First-principles data

Compound & Symmetry & Case & Functional & Result \\
\hline
Mg0.5Mn0.5Se & F-43m & random alloy & r²SCAN+rVV10 & mixing enthalpy ΔH_mix 8.5 meV per atom; mixing enthalpy interaction parameter 0.068 eV per shared site; spin magnetisation per atom 0.00 μ_B/atom; density ρ 3.88 g/cm3; V/V_Vegard − 1 0.4 % \\
In0.75Mo0.25P & No. 216 & random substitutional alloy & r²SCAN+rVV10 & mixing enthalpy ΔH_mix 92.6 meV per atom; mixing enthalpy interaction parameter 0.988 eV per shared site; density ρ 4.83 g/cm3; V/V_Vegard − 1 0.9 % \\
Sc5Ge0.75Ga2.25 & No. 193 & random substitutional alloy & r2SCAN meta-GGA & mixing enthalpy ΔH_mix -9.6 meV per atom; mixing enthalpy interaction parameter -0.136 eV per shared site; density ρ 4.37 g/cm3; V/V_Vegard − 1 -0.3 % \\
CuIn0.875B0.125S2 & I-42d & random alloy & r2SCAN meta-GGA & mixing enthalpy ΔH_mix 25.5 meV per atom; mixing enthalpy interaction parameter 0.933 eV per shared site; density ρ 4.70 g/cm3; V/V_Vegard − 1 0.3 % \\
Nb2Al0.75Ga0.25C & P63/mmc & random alloy & r2SCAN meta-GGA & mixing enthalpy ΔH_mix 2.5 meV per atom; mixing enthalpy interaction parameter 0.053 eV per shared site; density ρ 6.73 g/cm3; V/V_Vegard − 1 0.0 % \\
Ta2V0.75Cr0.25O6 & No. 136 & random substitutional alloy & r²SCAN+U & mixing enthalpy ΔH_mix -1.0 meV per atom; mixing enthalpy interaction parameter -0.049 eV per shared site; density ρ 8.09 g/cm3; V/V_Vegard − 1 -0.1 % \\
Zr2InN0.75C0.25 & P63/mmc & random alloy & r2SCAN meta-GGA & mixing enthalpy ΔH_mix -10.6 meV per atom; mixing enthalpy interaction parameter -0.226 eV per shared site; density ρ 7.29 g/cm3; V/V_Vegard − 1 -0.1 % \\
In0.117Ga0.883N & P63mc & random alloy & r2SCAN meta-GGA & mixing enthalpy ΔH_mix 19.8 meV per atom; mixing enthalpy interaction parameter 0.383 eV per shared site; density ρ 6.26 g/cm3; V/V_Vegard − 1 -0.1 % \\
Ti5Ge1.5Ga1.5 & No. 193 & random substitutional alloy & r2SCAN meta-GGA & mixing enthalpy ΔH_mix -10.0 meV per atom; mixing enthalpy interaction parameter -0.107 eV per shared site; spin magnetisation per atom 0.09 μ_B/atom; density ρ 5.79 g/cm3; V/V_Vegard − 1 -0.1 % \\
CaMo0.5Se0.5O4 & I41/a & random alloy & r2SCAN meta-GGA & mixing enthalpy ΔH_mix 0.0 meV per atom; mixing enthalpy interaction parameter 0.001 eV per shared site; density ρ 4.18 g/cm3; V/V_Vegard − 1 0.1 % \\
CuAlTe1.5Se0.5 & No. 122 & random substitutional alloy & r²SCAN+rVV10 & mixing enthalpy ΔH_mix 15.5 meV per atom; mixing enthalpy interaction parameter 0.165 eV per shared site; density ρ 5.22 g/cm3; V/V_Vegard − 1 0.0 % \\
Ga0.1Sc0.9TaO4 & No. 13 & random substitutional alloy & r2SCAN meta-GGA & mixing enthalpy ΔH_mix 3.3 meV per atom; mixing enthalpy interaction parameter 0.222 eV per shared site; density ρ 7.01 g/cm3; V/V_Vegard − 1 0.0 % \\